Relaxed structures from a DFT study of Ga on As's site next to O on As's site in GaAs (F-43m)

They can include metastable forms and reference structures, such as a clean host or a free molecule. Learned potentials proposed many of the starting structures, and made any amorphous part.

A periodic cell (As126Ga129O, net moment 1 μB), relaxed in HSE06:
256
Lattice="-11.367 11.367 11.367 11.367 -11.367 11.367 11.367 11.367 -11.367" pbc="T T T"
Ga 11.371 8.527 -8.519
Ga 8.535 11.367 -8.526
As 12.789 7.103 -7.101
As 9.946 9.944 -7.099
As 7.112 12.787 -7.105
Ga 5.676 5.679 -5.672
Ga 11.365 5.685 -5.681
Ga 8.521 8.529 -5.676
Ga 11.369 11.361 -5.678
As 12.787 4.263 -4.26
As 9.942 7.099 -4.252
As 7.085 9.952 -4.267
As 9.941 12.78 -4.266
As 7.086 15.621 -4.271
As 7.109 4.26 -4.25
As 12.783 9.932 -4.25
Ga 5.612 14.202 -2.906
Ga 5.709 2.838 -2.809
Ga 11.368 2.84 -2.841
Ga 17.048 2.852 -2.847
Ga 8.529 5.674 -2.823
Ga 14.207 5.686 -2.838
Ga 5.674 8.523 -2.839
Ga 11.365 8.507 -2.819
Ga 8.512 11.366 -2.844
As 7.059 12.792 -1.461
As 1.423 1.424 -1.419
As 7.146 1.421 -1.37
As 9.957 4.246 -1.396
As 4.265 4.265 -1.417
As 15.625 4.263 -1.412
As 7.104 7.103 -1.418
As 12.782 7.072 -1.383
As 9.938 9.945 -1.419
As 4.257 9.95 -1.427
As 4.252 15.624 -1.429
Ga 0.005 0.004 0.003
Ga 5.686 -0.004 0.007
Ga 11.38 0.006 0.022
Ga 2.843 2.845 0.003
Ga 14.185 2.845 -0.006
Ga 5.693 5.676 0.005
Ga 2.835 8.524 -0.014
Ga 8.527 8.519 0.004
Ga 14.2 8.528 0.006
Ga 5.677 11.367 -0.007
Ga 11.357 11.369 0.002
Ga 2.834 14.2 -0.005
Ga 8.495 14.208 -0.024
Ga 5.68 17.045 -0.005
Ga 0.003 17.06 0.014
Ga 2.842 19.887 -0.002
Ga 8.599 2.818 0.084
Ga 11.371 5.631 0.059
As 1.421 -1.423 1.421
As 7.103 -1.424 1.434
As -1.419 1.428 1.42
As 4.263 1.421 1.426
As 15.667 1.442 1.385
As 7.117 4.25 1.435
As 1.415 4.279 1.406
As 18.461 4.264 1.424
As 4.262 7.103 1.414
As 9.952 7.097 1.432
As 1.419 9.944 1.415
As 7.103 9.946 1.417
As -1.418 12.781 1.419
As 4.261 12.787 1.42
As 9.928 12.794 1.408
As 1.422 15.626 1.423
As -1.418 18.476 1.431
As 4.259 18.467 1.418
As 12.795 4.187 1.52
As 10.052 1.396 1.573
Ga 14.491 -0.316 2.532
Ga 2.844 -0.005 2.845
Ga 0.002 2.852 2.838
Ga 2.832 5.693 2.836
Ga 8.541 5.668 2.847
Ga 14.217 5.693 2.837
Ga -0.006 8.527 2.837
Ga 5.686 8.52 2.837
Ga 11.37 8.528 2.847
Ga -2.837 11.359 2.84
Ga 2.84 11.362 2.837
Ga 8.521 11.371 2.837
Ga 0.001 14.202 2.84
Ga 5.68 14.213 2.838
Ga -2.833 17.039 2.841
Ga 2.842 17.048 2.842
Ga 11.365 -2.858 2.886
Ga 8.461 0.021 2.896
Ga 17.056 2.848 2.867
Ga 5.667 2.855 2.853
Ga 11.502 2.763 3.13
Ga 10.131 -1.316 4.236
As 7.128 -4.235 4.274
As 15.659 -1.469 4.287
As 4.264 -1.422 4.267
As 1.417 1.419 4.259
As 7.074 1.462 4.3
As 15.54 4.196 4.26
As -1.423 4.268 4.261
As 4.245 4.276 4.263
As 9.949 4.263 4.313
As 1.413 7.11 4.261
As 7.113 7.097 4.26
As 12.786 7.103 4.267
As -1.432 9.932 4.266
As 4.264 9.943 4.26
As 9.948 9.953 4.257
As -4.253 12.776 4.267
As 1.419 12.781 4.263
As 7.103 12.793 4.26
As -1.417 15.623 4.267
As 4.267 15.636 4.265
As -4.251 18.454 4.274
O 12.555 1.845 4.54
Ga 11.474 0.368 5.407
Ga 8.567 -2.697 5.602
Ga 13.942 2.781 5.569
Ga 5.698 -5.665 5.675
Ga 11.366 -5.669 5.679
Ga 2.844 -2.842 5.688
Ga 14.149 -2.846 5.696
Ga 5.673 0.003 5.703
Ga 17.041 0.028 5.681
Ga -2.838 2.846 5.685
Ga 2.835 2.841 5.681
Ga 8.513 2.861 5.738
Ga 16.999 5.639 5.681
Ga -0.005 5.689 5.686
Ga 5.677 5.689 5.679
Ga 11.346 5.715 5.709
Ga -2.862 8.508 5.687
Ga 2.838 8.528 5.68
Ga 8.525 8.534 5.673
Ga -5.681 11.367 5.692
Ga -0.009 11.362 5.683
Ga 5.681 11.372 5.677
Ga -2.842 14.206 5.689
Ga 2.84 14.213 5.679
As 12.75 -1.288 6.985
As 15.51 1.425 7.007
As 7.107 -7.093 7.103
As 12.785 -7.1 7.105
As 4.265 -4.262 7.109
As 15.619 -4.251 7.1
As 9.932 -4.218 7.057
As 7.093 -1.417 7.112
As 4.247 1.425 7.111
As 9.989 1.467 7.101
As 1.413 4.258 7.098
As 7.082 4.284 7.123
As 12.745 4.274 7.114
As -1.43 7.103 7.11
As 4.259 7.106 7.098
As 9.931 7.13 7.118
As 15.624 7.102 7.102
As -4.262 9.945 7.114
As 1.416 9.945 7.105
As 7.111 9.955 7.091
As -7.089 12.791 7.123
As -1.423 12.784 7.111
As 4.261 12.794 7.101
Ga 11.368 -2.775 8.435
Ga 11.369 -8.52 8.527
Ga 8.54 -5.655 8.5
Ga 14.206 -5.677 8.525
Ga 5.678 -2.831 8.53
Ga 2.834 -0.002 8.53
Ga 8.548 0.008 8.487
Ga 14.191 -0.021 8.503
Ga -0.005 2.833 8.519
Ga 5.677 2.837 8.531
Ga -2.856 5.68 8.526
Ga 2.845 5.67 8.511
Ga 8.521 5.691 8.534
Ga 14.209 5.678 8.517
Ga -5.681 8.519 8.529
Ga -0.003 8.528 8.533
Ga 5.703 8.519 8.5
Ga 11.371 8.535 8.53
Ga -8.522 11.369 8.528
Ga -2.837 11.363 8.543
Ga 2.844 11.366 8.516
Ga 8.537 11.368 8.514
Ga 11.336 2.872 8.562
As 9.943 -7.091 9.937
As 7.106 -4.259 9.938
As 12.775 -4.222 9.898
As 9.953 -1.412 9.924
As 1.414 1.417 9.947
As 7.12 1.418 9.93
As 12.786 1.423 9.934
As -1.431 4.247 9.929
As 4.259 4.257 9.947
As 1.417 7.079 9.928
As 7.104 7.109 9.948
As 12.786 7.101 9.941
As -7.104 9.944 9.947
As 4.288 9.94 9.911
As 9.95 9.954 9.949
As 1.419 12.781 9.946
As 7.119 12.799 9.931
As 4.253 -1.421 9.953
As 9.933 4.288 9.978
As -4.261 7.107 9.955
As -1.416 9.949 9.97
Ga 11.368 -5.657 11.339
Ga 8.532 -2.835 11.349
Ga 2.893 8.479 11.301
Ga 5.723 11.345 11.327
Ga 8.529 -8.514 11.367
Ga 5.685 -5.674 11.364
Ga 5.693 -0.001 11.356
Ga 11.37 0.001 11.355
Ga 2.84 2.833 11.368
Ga 8.523 2.835 11.371
Ga -0.009 5.66 11.357
Ga 5.696 5.667 11.36
Ga -2.828 8.514 11.394
Ga 8.537 8.521 11.362
As 1.426 9.852 12.716
As 4.264 -4.255 12.786
As 9.942 -4.259 12.78
As 1.415 -1.416 12.791
As 7.109 -1.423 12.782
As 4.271 1.416 12.783
As -4.266 4.266 12.786
As 1.423 4.252 12.784
As 7.108 4.252 12.793
As -1.391 7.085 12.779
As 4.275 7.078 12.778
As 7.117 9.941 12.786
Ga 8.521 -5.679 14.207
Ga 5.686 -2.838 14.209
Ga 2.845 0.003 14.207
Ga -0.01 2.844 14.206
Ga 5.695 2.824 14.213
Ga 2.865 5.646 14.212
Ga -2.84 5.7 14.203
Ga -5.682 8.512 14.216
Ga 5.715 8.483 14.187
As 7.072 -4.29 15.633
As 4.265 -1.418 15.632
As 1.424 1.425 15.628
As 4.284 4.238 15.637
As -1.424 4.269 15.627
As 1.455 7.06 15.607
Ga 2.84 -2.839 17.048
Ga 0.004 0.005 17.047
Ga -2.843 2.85 17.047
Ga 2.846 2.841 17.063
As 1.423 -1.416 18.471
As -1.416 1.428 18.466

A periodic cell (As126Ga129O, charge -1), relaxed in HSE06:
256
Lattice="-11.367 11.367 11.367 11.367 -11.367 11.367 11.367 11.367 -11.367" pbc="T T T"
As 9.939 12.765 -9.914
Ga 11.37 8.536 -8.526
As 7.116 7.117 -7.101
As 12.787 7.105 -7.104
As 9.983 9.98 -7.097
As 7.11 12.783 -7.105
Ga 5.69 5.691 -5.682
Ga 11.368 5.686 -5.679
Ga 8.552 8.548 -5.686
Ga 5.688 11.37 -5.688
As 4.265 7.105 -4.262
As 9.947 7.105 -4.256
As 15.629 7.096 -4.26
As 12.798 9.933 -4.253
As 7.114 9.951 -4.264
As 12.773 4.259 -4.245
As 7.092 15.632 -4.248
Ga 5.691 2.857 -2.852
Ga 8.542 11.375 -2.85
Ga 11.34 2.846 -2.812
Ga 17.059 2.838 -2.836
Ga 2.846 5.688 -2.824
Ga 8.518 5.687 -2.833
Ga 14.209 5.678 -2.835
Ga 5.689 8.526 -2.843
Ga 11.371 8.52 -2.835
Ga 5.678 14.213 -2.834
Ga 2.84 17.057 -2.841
As 7.086 1.427 -1.405
As 12.783 1.424 -1.412
As 18.482 1.418 -1.418
As 4.277 4.247 -1.438
As 9.9 4.258 -1.376
As 15.634 4.26 -1.416
As 7.096 7.099 -1.407
As 12.785 7.097 -1.413
As 9.948 9.946 -1.421
As 4.271 9.969 -1.439
As 1.423 12.793 -1.422
As 7.114 12.791 -1.426
As 4.258 15.634 -1.415
Ga 0.001 0.019 0.002
Ga 11.355 0.006 0.005
Ga 14.213 2.839 0.003
Ga 2.831 2.871 0.019
Ga 5.641 5.687 0.008
Ga 11.357 5.678 0.007
Ga 8.523 8.525 -0.002
Ga 2.827 8.555 -0.042
Ga 5.691 11.371 -0.001
Ga 2.841 14.212 0.002
Ga 5.689 0.043 0.08
Ga 8.445 2.847 0.067
Ga 0.084 5.688 0.084
As 1.423 -1.414 1.423
As 9.929 1.429 1.43
As 15.639 1.407 1.406
Ga 1.408 4.149 1.409
As 12.788 4.26 1.421
As 9.936 7.1 1.425
As 4.265 7.173 1.405
As 12.783 9.947 1.419
As 1.413 9.958 1.413
As 7.115 9.952 1.425
As -1.422 12.793 1.424
As 4.266 12.791 1.42
As 1.415 15.633 1.415
As 4.272 1.487 1.5
As 6.988 4.27 1.526
Ga 2.579 5.83 2.58
Ga 11.364 -2.838 2.842
Ga 2.842 0.018 2.842
Ga 8.506 0.01 2.845
Ga 14.214 0 2.834
Ga 19.886 -0.017 2.829
Ga 11.362 2.846 2.843
Ga 17.063 2.836 2.833
Ga 0.018 2.871 2.832
Ga -2.824 5.688 2.846
Ga 8.504 5.68 2.836
Ga 14.212 5.683 2.835
Ga 5.682 8.539 2.839
Ga 11.357 8.523 2.842
Ga -0.043 8.555 2.828
Ga 2.836 11.37 2.836
Ga 8.531 11.37 2.84
Ga 0.002 14.212 2.842
Ga 5.692 14.21 2.837
Ga -2.842 17.057 2.841
Ga 2.839 17.052 2.84
Ga 5.682 -2.845 2.851
Ga 5.541 2.938 3.11
As 12.783 -4.26 4.267
As 4.264 -1.42 4.265
As 9.937 -1.413 4.264
As 15.631 -1.421 4.259
As 7.092 1.425 4.301
As 12.792 1.427 4.252
As 1.5 1.487 4.273
As -1.439 4.247 4.278
As 9.933 4.259 4.262
As 15.637 4.266 4.255
As 6.996 6.997 4.254
As -4.263 7.105 4.266
As 12.785 7.097 4.254
As 1.405 7.173 4.266
As 9.904 9.906 4.267
As -1.439 9.969 4.271
As 4.261 9.957 4.261
As 1.42 12.791 4.266
As 7.11 12.79 4.263
As -1.416 15.634 4.259
As 4.26 15.628 4.261
O 4.576 3.933 4.576
Ga 3.11 2.938 5.541
Ga 5.554 5.378 5.554
Ga 0.008 5.687 5.642
Ga 11.373 -5.69 5.696
Ga 8.535 -2.857 5.686
Ga 2.851 -2.845 5.683
Ga 14.215 -2.841 5.683
Ga 0.079 0.043 5.689
Ga 5.704 -0.033 5.705
Ga 11.377 0.002 5.672
Ga 8.547 2.813 5.7
Ga 14.213 2.85 5.675
Ga -2.853 2.857 5.692
Ga -5.683 5.691 5.691
Ga 11.362 5.677 5.675
Ga -2.844 8.526 5.689
Ga 2.838 8.539 5.682
Ga 8.453 8.456 5.674
Ga 14.205 8.515 5.678
Ga 11.339 11.342 5.69
Ga -5.689 11.37 5.689
Ga -0.002 11.371 5.691
Ga 5.679 11.372 5.68
Ga -2.834 14.213 5.678
Ga 2.836 14.21 5.693
Ga 5.686 17.043 5.686
As 1.526 4.27 6.988
As 4.254 6.996 6.996
As 7.106 -7.106 7.107
As 12.788 -7.108 7.12
As 9.95 -4.268 7.11
As 7.119 -1.445 7.119
As 12.793 -1.408 7.089
As -1.405 1.427 7.087
As 4.3 1.426 7.092
As 9.965 1.408 7.115
As 15.633 1.43 7.096
As 7.092 4.216 7.092
As 12.789 4.267 7.1
As -7.102 7.117 7.117
As -1.408 7.099 7.096
As 9.932 7.093 7.093
As 7.091 9.931 7.091
As 12.782 9.925 7.092
As -4.264 9.951 7.114
As 1.425 9.952 7.116
As -7.106 12.783 7.111
As -1.426 12.791 7.115
As 4.262 12.79 7.11
As -4.248 15.632 7.093
Ga 0.067 2.848 8.445
Ga 8.541 -5.703 8.541
Ga 5.686 -2.857 8.535
Ga 11.377 -2.829 8.511
Ga 2.844 0.01 8.507
Ga 8.533 -0.009 8.534
Ga 14.21 0.014 8.511
Ga 5.7 2.814 8.547
Ga 11.373 2.846 8.527
Ga -2.833 5.687 8.518
Ga 2.836 5.68 8.505
Ga 8.503 5.68 8.503
Ga -0.002 8.525 8.523
Ga 5.673 8.456 8.454
Ga 11.353 8.523 8.519
Ga -2.85 11.375 8.542
Ga 2.839 11.37 8.532
Ga 8.521 11.355 8.522
Ga 11.374 -8.53 8.564
Ga -5.686 8.547 8.553
As 12.772 -4.239 9.925
As 4.263 -1.413 9.937
As 9.948 -1.424 9.948
As 1.43 1.43 9.929
As -1.376 4.258 9.9
As 4.261 4.259 9.934
As 9.932 4.264 9.932
As -4.256 7.105 9.947
As 1.424 7.1 9.937
As 7.092 7.093 9.932
As 12.784 7.11 9.944
As -1.422 9.946 9.949
As 4.267 9.906 9.905
As 9.947 9.945 9.947
As -9.914 12.765 9.94
As 9.975 -7.076 9.975
As 7.11 -4.268 9.95
As 7.115 1.408 9.966
As -7.098 9.98 9.984
Ga -2.813 2.846 11.34
Ga 5.689 11.342 11.34
Ga 8.563 -8.53 11.374
Ga 5.696 -5.69 11.374
Ga 2.842 -2.838 11.364
Ga 8.511 -2.829 11.378
Ga 0.004 0.006 11.356
Ga 5.671 0.002 11.378
Ga 11.362 0.007 11.363
Ga 2.842 2.846 11.363
Ga 8.526 2.846 11.374
Ga -5.679 5.686 11.369
Ga 0.006 5.678 11.358
Ga 5.674 5.677 11.362
Ga 11.358 5.688 11.359
Ga -8.526 8.536 11.37
Ga -2.836 8.52 11.372
Ga 2.841 8.523 11.358
Ga 8.519 8.522 11.354
As 7.119 -7.108 12.789
As 4.267 -4.26 12.784
As 9.925 -4.239 12.773
As 7.089 -1.408 12.793
As -1.412 1.424 12.784
As 4.252 1.427 12.792
As -4.246 4.259 12.774
As 1.42 4.26 12.788
As 7.099 4.267 12.79
As -7.104 7.105 12.788
As -1.413 7.097 12.785
As 4.253 7.097 12.786
As 9.943 7.11 12.784
As -4.254 9.933 12.798
As 1.419 9.947 12.784
As 7.091 9.925 12.783
Ga 5.683 -2.841 14.215
Ga 2.834 0 14.215
Ga 8.51 0.014 14.21
Ga 0.003 2.839 14.213
Ga 5.674 2.85 14.213
Ga -2.836 5.678 14.209
Ga 2.834 5.683 14.213
Ga 5.677 8.515 14.205
As 4.259 -1.421 15.632
As 1.405 1.407 15.64
As 7.096 1.43 15.633
As -1.417 4.26 15.635
As 4.255 4.266 15.638
As -4.26 7.096 15.63
Ga -2.837 2.838 17.06
Ga 2.833 2.836 17.064
As -1.419 1.418 18.483
Ga 2.828 -0.018 19.886

A periodic cell (As126Ga129O, charge +1), relaxed in DD-r2SCAN (8.6% exact exchange):
256
Lattice="-11.3152 11.3152 11.3152 11.3152 -11.3152 11.3152 11.3152 11.3152 -11.3152" pbc="T T T"
As 12.723 9.901 -9.901
Ga 11.314 8.488 -8.479
Ga 8.499 11.322 -8.489
As 12.723 7.068 -7.066
As 9.9 9.9 -7.065
As 7.086 12.735 -7.072
Ga 16.966 5.662 -5.658
Ga 14.132 8.485 -5.652
Ga 5.661 11.345 -5.658
Ga 5.658 5.651 -5.646
Ga 11.309 5.654 -5.649
Ga 8.485 8.485 -5.644
Ga 11.312 11.312 -5.65
As 7.08 4.236 -4.225
As 12.724 4.239 -4.232
As 9.896 7.057 -4.221
As 15.553 7.074 -4.241
As 7.06 9.906 -4.244
As 12.718 9.887 -4.228
As 9.897 12.727 -4.242
As 7.06 15.558 -4.247
Ga 5.597 14.144 -2.887
Ga 5.68 2.826 -2.794
Ga 11.314 2.819 -2.817
Ga 16.969 2.838 -2.832
Ga 8.489 5.634 -2.794
Ga 14.137 5.657 -2.821
Ga 5.655 8.486 -2.825
Ga 11.309 8.466 -2.802
Ga 8.478 11.316 -2.829
Ga 2.834 16.975 -2.834
As 7.031 12.734 -1.453
As 1.413 1.421 -1.413
As 7.113 1.405 -1.356
As 12.724 1.402 -1.397
As 18.402 1.429 -1.43
As 4.245 4.247 -1.409
As 9.911 4.202 -1.36
As 15.554 4.245 -1.405
As 12.722 7.038 -1.375
As 7.075 7.069 -1.407
As 4.234 9.907 -1.429
As 9.894 9.9 -1.41
As 4.235 15.555 -1.422
Ga 0 0.009 0.002
Ga 5.654 0.004 0.018
Ga 11.331 -0.018 0.035
Ga 2.822 2.838 0
Ga 14.124 2.831 -0.001
Ga 5.665 5.652 0.004
Ga 2.82 8.49 -0.021
Ga 8.489 8.483 0.006
Ga 5.65 11.318 -0.01
Ga 11.305 11.317 0.005
Ga 2.825 14.139 -0.004
Ga 8.46 14.141 -0.023
Ga 0.003 16.982 0.012
Ga 5.654 16.968 -0.003
Ga 2.818 19.8 -0.003
Ga 8.545 2.774 0.112
Ga 11.318 5.606 0.066
As 4.234 1.418 1.424
As 15.598 1.438 1.385
As 7.086 4.23 1.436
As 1.404 4.266 1.394
As 4.24 7.073 1.404
As 9.908 7.068 1.428
As 1.413 9.9 1.407
As 7.068 9.902 1.409
As -1.411 12.722 1.411
As 4.24 12.728 1.413
As 9.884 12.735 1.404
As 1.411 15.552 1.414
As 7.065 15.556 1.41
As -1.412 18.391 1.423
As 4.222 18.376 1.404
As 7.072 -1.43 1.451
As 12.739 4.167 1.514
As 10.015 1.324 1.636
Ga 14.424 -0.297 2.54
Ga 2.816 -0.001 2.834
Ga -0.002 2.847 2.822
Ga 5.617 2.862 2.832
Ga 8.504 5.649 2.837
Ga 2.812 5.676 2.82
Ga 14.156 5.671 2.827
Ga -0.005 8.492 2.823
Ga 5.657 8.485 2.822
Ga 11.323 8.492 2.834
Ga -2.822 11.306 2.826
Ga 2.827 11.311 2.825
Ga 8.481 11.319 2.825
Ga -0.001 14.136 2.828
Ga 5.652 14.144 2.827
Ga -2.818 16.959 2.827
Ga 2.818 16.966 2.831
Ga 8.322 0.042 2.943
Ga 16.987 2.84 2.852
Ga 11.461 2.757 3.124
As 4.23 -1.413 4.249
Ga 10.173 -1.28 4.187
As 1.402 1.418 4.24
As 15.485 4.188 4.239
As -1.416 4.255 4.242
As 4.215 4.267 4.248
As 1.405 7.082 4.243
As 7.079 7.069 4.239
As 12.734 7.077 4.248
As -1.424 9.888 4.248
As 4.244 9.899 4.241
As 9.905 9.909 4.238
As -4.229 12.715 4.249
As 1.411 12.722 4.245
As 7.068 12.732 4.242
As -1.411 15.549 4.249
As 4.238 15.559 4.243
As 15.597 -1.455 4.269
As 7.003 1.491 4.319
As 9.91 4.25 4.294
As -4.227 18.369 4.255
O 12.525 1.845 4.524
Ga 11.46 0.409 5.384
Ga 8.445 -2.696 5.51
Ga 13.912 2.787 5.554
Ga 8.486 8.498 5.647
Ga 14.107 -2.832 5.667
Ga 5.609 0.012 5.689
Ga -2.821 2.84 5.663
Ga 2.811 2.835 5.656
Ga 8.482 2.872 5.722
Ga 16.931 5.623 5.66
Ga -0.006 5.669 5.661
Ga 5.65 5.671 5.654
Ga 11.303 5.697 5.685
Ga -2.846 8.473 5.662
Ga 2.824 8.492 5.656
Ga -5.653 11.316 5.667
Ga -0.008 11.309 5.659
Ga 5.652 11.319 5.655
Ga -2.827 14.138 5.664
Ga 2.821 14.143 5.658
As 12.696 -1.28 6.935
As 9.896 -4.15 6.966
As 15.455 1.424 6.977
As 7.074 -7.06 7.063
As 12.728 -7.066 7.072
As 15.557 -4.234 7.07
As 7.065 -1.391 7.057
As 4.209 1.429 7.089
As 9.952 1.466 7.057
As 1.402 4.245 7.07
As 7.047 4.274 7.095
As 12.698 4.262 7.08
As -7.072 7.075 7.074
As -1.423 7.075 7.082
As 4.239 7.078 7.068
As 9.888 7.101 7.084
As -4.241 9.901 7.085
As 1.41 9.901 7.076
As 7.077 9.91 7.06
As -7.055 12.733 7.093
As -1.415 12.724 7.083
As 4.239 12.735 7.074
Ga 8.492 -5.603 8.427
Ga 11.316 -2.744 8.388
Ga 8.521 0.013 8.444
Ga 11.315 -8.479 8.483
Ga 14.142 -5.649 8.483
Ga 5.653 -2.822 8.478
Ga 2.811 -0.003 8.496
Ga 14.131 -0.005 8.459
Ga -0.005 2.824 8.485
Ga 5.651 2.828 8.493
Ga 11.297 2.866 8.52
Ga 2.835 5.645 8.474
Ga -2.838 5.66 8.495
Ga 8.486 5.673 8.496
Ga -5.651 8.485 8.496
Ga 0.001 8.487 8.496
Ga 5.678 8.481 8.464
Ga 11.318 8.5 8.49
Ga -8.48 11.321 8.494
Ga -2.822 11.309 8.504
Ga 2.829 11.312 8.487
Ga 8.497 11.316 8.475
As 12.713 -4.196 9.84
As 9.897 -7.035 9.865
As 7.077 -4.231 9.882
As 4.24 -1.413 9.897
As 9.91 -1.401 9.876
As 1.404 1.412 9.906
As 7.091 1.411 9.876
As 12.729 1.419 9.887
As -1.423 4.233 9.892
As 4.242 4.239 9.903
As 9.889 4.267 9.926
As 1.415 7.049 9.888
As -4.239 7.08 9.921
As 7.075 7.08 9.904
As 12.724 7.07 9.893
As -7.069 9.898 9.912
As -1.408 9.901 9.928
As 4.269 9.896 9.873
As 9.904 9.911 9.902
Ga 8.489 -8.46 11.301
Ga 5.661 -5.647 11.308
Ga 11.312 -5.623 11.279
Ga 2.825 -2.827 11.316
Ga 8.495 -2.819 11.296
Ga 5.672 -0.002 11.3
Ga 11.322 0.004 11.304
Ga 2.832 2.817 11.314
Ga 8.489 2.82 11.314
Ga 0.002 5.634 11.311
Ga 5.68 5.638 11.305
Ga 2.889 8.433 11.257
Ga -2.804 8.476 11.348
Ga 8.501 8.484 11.311
Ga 5.699 11.296 11.28
As 9.901 -9.882 12.72
As 7.067 -7.063 12.728
As 4.247 -4.234 12.725
As 9.898 -4.235 12.719
As 1.415 -1.409 12.729
As 7.079 -1.416 12.721
As 4.258 1.408 12.721
As 1.423 4.227 12.726
As 7.082 4.229 12.732
As 4.27 7.042 12.72
As -1.379 7.053 12.733
As 1.431 9.802 12.677
As 7.09 9.899 12.728
Ga 8.484 -5.647 14.141
Ga 5.662 -2.824 14.144
Ga 2.838 0.002 14.14
Ga -0.004 2.825 14.14
Ga 5.679 2.805 14.145
Ga 2.876 5.604 14.136
Ga -2.822 5.655 14.128
Ga 5.698 8.446 14.123
Ga -5.694 8.468 14.143
Ga 0.043 8.423 14.204
As 1.485 7.003 15.545
As -4.251 7.074 15.536
As 7.044 -4.265 15.562
As 4.25 -1.41 15.56
As 1.422 1.416 15.556
As -1.415 4.244 15.554
As 4.277 4.21 15.567
Ga 2.834 -2.821 16.974
Ga 0.007 0.005 16.97
Ga -2.83 2.831 16.966
Ga 2.836 2.827 16.983
Ga 0.006 5.665 16.956
As 1.422 -1.407 18.39
As -1.41 1.421 18.381
